1. beta-NaFeO2-type magnesium silicon nitride, B_Si, 1 in 8: r2SCAN energy of substitution 3.96 eV
2. TiSnSSe3, neutral Sn-on-Se antisite (site 4 of 6) in a sheet, 36-atom cell, from the pure elements: HSE06 (remark: doubtful: it includes the strain energy of another functional's geometry) defect formation enthalpy ΔH_f 1.33 eV
3. Ag2CuInS4 [I-4], (100) surface, 14.0 Å film: PET-OMAD-S (machine-learned potential) surface formation energy 0.40 J m⁻²
4. GeLaMg₂Sn [I4mm], (100) face, 13.2 Å film: r2SCAN surface formation energy 1.07 J m⁻²
5. AgCuInPd₂ [R3m]: PET-OMAD-S (machine-learned potential) C44 43.11 GPa, Poisson's ratio (Voigt–Reuss–Hill average) 0.365, longitudinal sound velocity v_l (polycrystalline) 4.166 km s⁻¹, speed of sound (shear waves, polycrystal) 1.921 km s⁻¹, Debye temperature Θ_D from the average sound velocity 257.1 K
6. Cd4SnSe5 [I4/mmm], (100) surface, 4.0 Å film: HSE06 CBM depth below vacuum 3.69 eV
7. Cl₂FrK [R3̄m], Liᵢ[0], 28-atom cell, from the pure elements: LDA (remark: doubtful: it includes the strain energy of another functional's geometry) defect formation enthalpy ΔH_f 1.05 eV
8. c-Zr3N4 [I-43d], Pb substituting for Zr, 1 in 12: LDA (VWN) theoretical widest DOS gap near the Fermi level E_F 0.464 eV, theoretical gap between the highest occupied and lowest unoccupied levels 0.464 eV [experimental value: undoped Zr3N4 (cubic Th3P4 type, I-43d): band gap 1.6 eV (direct; spectroscopy combined with theory, soft X-ray spectroscopy)]
9. MnN₂Ni [I4̄2d], Zn_Ni, 1 in 8: PBEsol energy of substitution 0.28 eV
10. L12 AuCu₃, Lu_Au, 1 in 8: r2SCAN unit-cell parameter a 3.757 Å, mean distance between the dopant and its 12 nearest neighbours 2.703 Å, per-atom volume change ΔV/V_0 1.608 %
11. Mo3Ru5 [P-6m2]: WC density of states N(E) averaged over approximately E_F ± 0.4 eV 0.961 states/eV per atom
12. AuBrTe₂ [P1]: rVV10 compression modulus 35 GPa
13. MgIn2 [Cm], (010) surface, 6.7 Å film: PBEsol surface formation energy 0.57 J m⁻²
14. AgAl₄Cu₂Ir [P3m1], Al_Ir[0], 32-atom cell, from the pure elements: r2SCAN defect formation enthalpy ΔH_f 3.32 eV
15. Sc4GaGeC2 [P-6m2], (11-20) surface, 6.5 Å film: HSE06 (remark: doubtful) density of states N(E) averaged over approximately E_F ± 0.2 eV 0.219 states/eV per atom
16. Hf2Ni2Ga [P4/mbm]: SevenNet-0 (machine-learned potential) Voigt–Reuss–Hill shear modulus 26.52 GPa, Young's modulus E in the Hill approximation 75.27 GPa, C11 179.6 GPa, C12 126.3 GPa, C13 151.4 GPa, C33 202.4 GPa
17. Ge₂Si₇Sn₃ [P3m1]: r2SCAN unit-cell parameter a 4.077 Å, unit-cell parameter c 20.00 Å
18. Ru2Co7Cu7 [P3m1], Ir substituting for Co (site 5 of 7), 4.76% Ir: PBEsol unit-cell parameter a 2.536 Å, unit-cell parameter c 32.76 Å, mean distance between the dopant and its 12 nearest neighbours 2.552 Å, per-atom volume change ΔV/V_0 0.588 %
19. Pb₃Se₂Te [P3̄m1], V_Te[0], 24-atom cell: r2SCAN mean outward displacement of first-shell atoms from the defect site -0.094 Å, largest atomic shift in the host crystal 0.126 Å
20. FSSm [P4/nmm], (100) face, 3.9 Å film: PBEsol WF 5.82 eV
21. AgAuInPd₂ [Cm]: MS1 density of states N(E) averaged over approximately E_F ± 0.4 eV 0.463 states/eV per atom
22. AsBiLa₂ [R3̄m], (112̄0) face, 8.9 Å film: HSE06 ionization potential (IP) 3.69 eV
23. SSeSn, 2D slab: MS0 (remark: doubtful: the cell isn't fully relaxed) theoretical widest DOS gap near the Fermi level E_F 1.500 eV, theoretical gap between the highest occupied and lowest unoccupied levels 1.500 eV
24. cinnabar CdTe [P3121], W substituting for Cd, 1 in 12: LDA (remark: doubtful: the moment doesn't fit the electron count, so bands are partly filled on this k-mesh) net magnetic moment of the simulation cell (spin only) 1.889 μ_B, maximum site-projected spin moment 1.113 μ_B